Simulation summary

We ran optB88-vdW on hexagonal LiMgRh (No. 187) and found that its volume per atom is 14.7 Å³/atom.
We ran r2SCAN on orthorhombic SrCuH (No. 63) and found that its volume per atom is 19.8 Å³/atom.
When monoclinic RbBiSF2 (No. 12) is calculated with r2SCAN+rVV10, the volume per atom is 22.2 Å³/atom.
We ran r2SCAN on trigonal BaMg2P2 (No. 164) and found that its volume per atom is 25.1 Å³/atom.